First-principles data

At the hybrid DFT (HSE06) level, cerium yttrium rhodium phosphide (Ce3YRh4P4) in No. 5 shows an average volume per atom of 18.5 A^3/atom.